Computed values

When orthorhombic BiCuS2 (space group Pnma) is calculated with strained cells' stresses (r²SCAN+rVV10), the longitudinal modulus, as AMSET was given it is 96 GPa.